the gas-phase reaction Si(NMe2)3(OPh) → Si(NMe2)3 + OPh | CCSD(T)//PBE0-D3(BJ) (remark: not checked against measurements) | bond dissociation enthalpy at 298 K 445.7 kJ/mol
Al₂O₃ on In₀.₅Ga₀.₅As(001) with cation termination, Al atom (bonded to 4 O at 1.79 to 1.84 Å; 2.2 Å from the defect's centre; 4.6 Å into the amorphous Al2O3 from the interface) at an O vacancy (charge +2; 4.5 Å into the amorphous Al2O3 from the interface) in a stack | r2SCAN ΔSCF on HSE06 geometries (remark: atoms' shifts narrowly missed their lab check; one small model of the interface; the alloy is an ordered stand-in; the frozen core made Al's shifts 12% off in test molecules) | core-level Al 2p binding-energy shift (relative to the same atom without the defect) 1.16 eV
interstitial Ta in amorphous WN, relaxed from the largest voids, mean over sites | r2SCAN (remark: this method missed its lab check; a learned potential made the glass; other atoms move most in some hops; single hops understate the barrier to diffusion) | barrier of the easiest single hop 1.50 eV | solution energy at the easiest hop's saddle (against bulk Ta) 0.37 eV
aqueous ligand substitution [RuO(OH)₄] + HF → [RuO₂F(OH)(H₂O)] + H₂O | ωB97M-V/C-PCM//B3LYP-D4 with no outer waters (remark: not checked against measurements, and ωB97M-V/SMD's mean absolute error on binding constants is 8.1 log units) | log10 of the equilibrium constant at 25 °C -3.4
HfO₂(-111) (monoclinic phase, bare surface), etch step *HfCl + HCl(g) → *HfCl-Cl + H (on 1 O) (HCl splitting its H-Cl bond; once the site has reacted with 1 HCl), 1.31 nm² cell | r2SCAN+rVV10 (remark: not checked against measurements; a higher saddle may lie on the way; a lower path may exist; other bonds change too; the product isn't quite the equation's; the saddle covers only a later part of the step; the saddle covers only part of the step) | reverse barrier 0.29 eV
gaseous Hf(NMe2)3(OEt), name: tris(dimethylamido)(ethoxo)hafnium | ωB97M-V without VV10//ωB97X-D3(BJ) (remark: not checked against measurements) | mean static electronic polarizability 26.4 Å³
c-elemental silicon, Rh_Si defect, charge +1, no free-carrier scattering, 1e20 defects/cm³, 300 K, relaxation-time approximation | PBEsol (partly with r2SCAN force constants) + T-matrix and Boltzmann transport (remark: the same calculation in r2SCAN missed its lab check on dopants that give free carriers; from a small supercell, whose images affect the defect strongly) | phonon frequency (below which 50% of the heat is carried) 1.4 THz | phonon mean free path (below which 50% of the heat is carried) 960 nm
the first transition state in the aqueous cleavage of the Si-Si bond of Si(OH)3-SiH2OH (a cluster model of silicon) by HF, 3 further explicit waters, etchant at 1 mol/L, associative path; at this point: Si-F forms and H transfer | B3LYP-D4/C-PCM | Si-Si distance (bond to the leaving group) 2.338 Å | magnitude of the imaginary frequency 141 cm-1 | Si-F distance (forming bond) 2.195 Å | angle between the forming bond and the bond to the leaving group 78 degrees